First-principles data

formula  symmetry  system  theory  result
Sc₂CoRhGe₂  P2₁/m, No. 11  (101̄) surface plane  r²SCAN  surface energy 1.45 J/m²
CaMg₄O₅  R3̄m, No. 166  -  r²SCAN  shear modulus 113 GPa; Young's modulus 271 GPa
Mn₂CoAs₃  R3̄m, No. 166  (011̄5) surface plane  r²SCAN  work function 4.59 eV
MnTi₃O₆  I4₁/amd, No. 141  -  r²SCAN  density 4.23 g/cm³; energy above competing phases 49 meV/atom; cohesive energy 6.39 eV/atom; states at Fermi level 0.10 per eV per atom